Calculated properties

DFT-r2SCAN gives Sr2Cu7 (R-3m, rhombohedral) a formation enthalpy of 0.00 eV atom⁻¹. DFT-r2SCAN predicts that PtAu5 (Cmmm, orthorhombic) has an absorptive part ε_2 of the interband dielectric function averaged from 800 to 2500 nm of 12. r2SCAN+rVV10 predicts that Rb3Dy2ErS6 (C2/m, monoclinic) has a conduction-band density-of-states effective mass of 1.3 mₑ, an effective DOS N_c (T = 300 K) of 3.8e+19 per cm³, a ΔE to next CB of 0.51 eV, a m_h of 0.90 mₑ, a m_dh* of 1.7 mₑ and a 300 K effective density of valence-band states N_V of 5.8e+19 per cm³. DFT-r2SCAN predicts that Ti6FeNi (I4/mmm) has an unscreened plasma frequency of 2.47 eV, an rms electron group velocity at E_F of 1.97 ×10⁵ m/s, a bulk resistivity × electron mean free path of 17.4 ×10⁻¹⁶ Ω m², an ω_p,min of 1.94 eV, a max. plasma freq. of 2.70 eV and a product of bulk resistivity and mean free path (ρ_0λ) along the optimal axis of 15.1 ×10⁻¹⁶ Ω m².